Computed values

Calculations on K2Te (space group Fm-3m) with PBEsol yield a shear modulus (Hill average) of 6.99 GPa, a Young's modulus (Hill average) of 18.03 GPa, an elastic constant C11 of 24.09 GPa, an elastic constant C12 of 9.41 GPa, an elastic constant C44 of 6.76 GPa and a Poisson's ratio (Hill average) of 0.290.
Calculations on YInN2 (space group R-3m) with PET-OMat-S+D3(BJ) (machine-learned potential) yield a shear modulus (Hill average) of 97.79 GPa, a Young's modulus (Hill average) of 244.5 GPa, an elastic constant C11 of 310.6 GPa, an elastic constant C12 of 102.5 GPa, an elastic constant C13 of 87.40 GPa and an elastic constant C33 of 293.4 GPa.